Calculated properties

At the MACE-MPA-0 (machine-learned potential) level, Zr₃Sr₂O₈ [C2/m] shows a shear modulus (Hill average) of 36.98 GPa, a Young's modulus (Hill average) of 98.55 GPa, a Poisson's ratio (Hill average) of 0.333, a longitudinal speed of sound in a polycrystal of 5.646 km/s, a transverse speed of sound in a polycrystal of 2.828 km/s and an elastic Debye temperature of 375.3 K.